Computed values

Crystal  Space group  Case  Functional  Typical Y–Y NN distance [angstrom]  Typical separation of Y from its nearest Al neighbour [angstrom]  Typical Al–Al NN distance [angstrom]
Al2Y  No. 227  Y randomly substituted for Al, 9% of Al sites, equivalent to 5.9 per 100 total lattice sites  DFT-PBEsol  3.33  3.20  2.72